First-principles data

## rhombohedral Mg$_{2}$O$_{6}$SiTi (R3, #146), point defect V$_\text{Ti}^{0}$, 40-atom cell, from the pure elements
MACE-MPA-0 (machine-learned potential) results
defect formation energy: 14.35 eV

## monoclinic MgO$_{3}$Zn$_{2}$ (P2$_{1}$, #4), point defect Zn$_\text{Mg}^{0}$, 24-atom cell, from the pure elements
r²SCAN+rVV10 results
remark: doubtful: it includes the strain energy of another functional's geometry
defect formation energy: 2.53 eV

## rhombohedral ordered Ga$_{0.6}$Al$_{0.4}$As (R3m, #160), point defect V$_\text{Ga}^{0}$ (site 2 of 3), 40-atom cell, from the pure elements
PBEsol+D3 results
remark: doubtful: it includes the strain energy of another functional's geometry
defect formation energy: 3.57 eV

## monoclinic ordered Ga$_{0.4}$Al$_{0.6}$As$_{0.2}$Sb$_{0.8}$ (Cm, #8), point defect As$_\text{Al}^{0}$ (site 2 of 3), 30-atom cell, from the pure elements
PBE results
remark: doubtful: it includes the strain energy of another functional's geometry
defect formation energy: 1.54 eV

## 2H-niobium disulfide (P6$_{3}$/mmc, #194), point defect N$_\text{i}^{0}$, 24-atom cell, Nb-rich
rSCAN results
remark: doubtful: it includes the strain energy of another functional's geometry
defect formation energy: 1.46 eV

## monoclinic IrNi$_{2}$PtSi$_{4}$ (Pm, #6), point defect Ni$_\text{i}^{0}$, 32-atom cell, from the pure elements
r2SCAN results
remark: doubtful: it includes the strain energy of another functional's geometry
defect formation energy: 0.64 eV

## 3C-SiC (F-43m), neutral Si vacancy, 32-atom cell, C-rich
PBE+D3(BJ) results
remark: doubtful: it includes the strain energy of another functional's geometry
defect formation energy: 7.27 eV

## orthorhombic GeO$_{4}$Ti (Cmmm, #65), point defect V$_\text{Ti}^{0}$, 24-atom cell, from the pure elements
vdW-DF results
remark: doubtful: it includes the strain energy of another functional's geometry
defect formation energy: 14.43 eV

## hexagonal MoNbS$_{4}$ (P-6m2, #187), point defect O$_\text{i}^{0}$, under +3% of biaxial strain in the (0001) plane, 24-atom cell, from the pure elements
r2SCAN results
remark: doubtful: it includes the strain energy of another functional's geometry
defect formation energy: -0.41 eV

## graphite (C) (P63/mmc), neutral H interstitial, 36-atom cell, from the pure elements
r2SCAN results
remark: doubtful: it includes the strain energy of another functional's geometry
defect formation energy: 1.45 eV

## ZnSnP2 (P-4m2), neutral P-on-Zn antisite, 32-atom cell, from the pure elements
PBEsol+D3(BJ) results
remark: doubtful: it includes the strain energy of another functional's geometry
defect formation energy: 2.83 eV

## monoclinic ordered In$_{0.625}$Al$_{0.375}$N (Cm, #8), point defect V$_\text{N}^{0}$ (site 6 of 8), 32-atom cell, from the pure elements
PBEsol results
defect formation energy: 3.09 eV

## spinel ZnGa2O4 (Fd-3m), neutral Zn vacancy, 28-atom cell, from the pure elements
r2SCAN results
defect formation energy: 6.92 eV

## rhombohedral cadmium hafnate (R3c, #161), point defect V$_\text{Cd}^{0}$, 70-atom cell, from the pure elements
PBE results
remark: doubtful: it includes the strain energy of another functional's geometry
defect formation energy: 4.72 eV

## cubic Ir$_{2}$MgO$_{4}$ (Fd-3m, #227), point defect Mg$_\text{Ir}^{0}$, 28-atom cell, from the pure elements
SevenNet-0 (machine-learned potential) results
defect formation energy: -6.30 eV

## rhombohedral CNZr$_{3}$ (R-3, #148), point defect C$_\text{i}^{0}$, 30-atom cell, from the pure elements
MACE-MPA-0 (machine-learned potential) results
defect formation energy: -1.11 eV

## Rb2MnS2 (Ibam), neutral Mn vacancy, 30-atom cell, from the pure elements
PBE results
remark: not the ground state
defect formation energy: 1.14 eV

## tetragonal NiSi$_{2}$Ti (P4/mmm, #123), point defect V$_\text{Ti}^{0}$, 32-atom cell, from the pure elements
LDA results
remark: doubtful: it includes the strain energy of another functional's geometry
defect formation energy: 1.93 eV

## monoclinic I$_{8}$MgPb$_{3}$ (P2/m, #10), point defect V$_\text{Pb}^{0}$ (site 2 of 2), 24-atom cell, from the pure elements
PBE+D3 results
defect formation energy: 3.50 eV

## hexagonal ordered Hf$_{0.5}$Zr$_{1.5}$NbN$_{3}$ (P-6m2, #187), point defect Zr$_\text{Hf}^{0}$, 48-atom cell, from the pure elements
PBEsol results
defect formation energy: -0.02 eV

## tetragonal GaSiTh (I-4m2, #119), point defect Si$_\text{Ga}^{0}$, 30-atom cell, from the pure elements
r²SCAN+D3(BJ) results
remark: doubtful: it includes the strain energy of another functional's geometry
defect formation energy: 0.11 eV

## spinel zinc rhodium oxide, point defect V$_\text{O}^{0}$, 56-atom cell, from the pure elements
RPBE results
remark: doubtful: it includes the strain energy of another functional's geometry
defect formation energy: 2.29 eV

## tetragonal AgAlCo (I4mm, #107), point defect V$_\text{Co}^{0}$, 27-atom cell, from the pure elements
PBEsol results
defect formation energy: 0.43 eV

## hexagonal ordered Ge$_{0.5}$Si$_{0.5}$C (P-6m2, #187), point defect V$_\text{C}^{0}$ (next to 3 Si), 36-atom cell, from the pure elements
r²SCAN+rVV10 results
defect formation energy: 4.41 eV

## rhombohedral Ca$_{3}$O$_{8}$P$_{2}$ (R-3m, #166), point defect V$_\text{O}^{0}$ (2-fold site), 52-atom cell, from the pure elements
MACE-MPA-0 (machine-learned potential) results
defect formation energy: 4.58 eV

## wolframite InTaO4 (P2/c), neutral Ta vacancy, 24-atom cell, from the pure elements
MACE-MPA-0 (machine-learned potential) results
defect formation energy: 17.41 eV

## maslovite (BiPtTe), point defect Te$_\text{Bi}^{0}$, 24-atom cell, from the pure elements
r2SCAN results
defect formation energy: 0.31 eV

## trigonal As$_{2}$Ge$_{2}$Te$_{5}$ (P-3m1, #164), point defect V$_\text{Ge}^{0}$, 36-atom cell, from the pure elements
PET-OMAD-S (machine-learned potential) results
remark: doubtful: it includes the strain energy of another functional's geometry
defect formation energy: 0.53 eV

## tetragonal Ge$_{2}$N$_{4}$Si (I-42d, #122), point defect Ge$_\text{Si}^{0}$, 28-atom cell, from the pure elements
vdW-DF-C09 results
remark: doubtful: it includes the strain energy of another functional's geometry
defect formation energy: 2.84 eV

## monoclinic ordered Si$_{0.5}$Ge$_{0.5}$ (Pm, #6), point defect V$_\text{Si}^{0}$ (site 2 of 4), 32-atom cell, Ge-rich
AM05 results
remark: doubtful: it includes the strain energy of another functional's geometry
defect formation energy: 2.76 eV

## Ta5NbN6 (Pm), neutral N vacancy (site 6 of 6), 24-atom cell, from the pure elements
PBEsol results
defect formation energy: 3.51 eV

## CdZnSi2O6 (R3), neutral Si interstitial, 40-atom cell, from the pure elements
PBEsol results
defect formation energy: 5.90 eV